Computed values

Crystal	Space group	System	Method	Remark	Formation enthalpy [eV per atom]
Ga3B2P3Sb2	R3m	-	LDA	doubtful: it includes the strain energy of another functional's geometry	0.06
SnOS	P4/nmm, tetragonal	-	r²SCAN	doubtful: it includes the strain energy of another functional's geometry	-0.78
PbIn₂Te₄	-	ultrathin sheet	r²SCAN	-	-0.39
IrCo₂Si₆	P3̄m1, trigonal	-	LDA	-	-0.57